HSE06 gives ordered Cd₀.₄Hg₀.₆Se (I-4m2, #119) a calculated smallest direct gap of 0.416 eV.
HSE06 gives kesterite-type Cu₂ZnSnSe₄ (shear strain of +1.5% between the [100] and [001] directions) a calculated smallest direct gap of 0.780 eV. As measured, unstrained Cu2ZnSnSe4 (I-4) has a band gap of 1.0 eV (direct).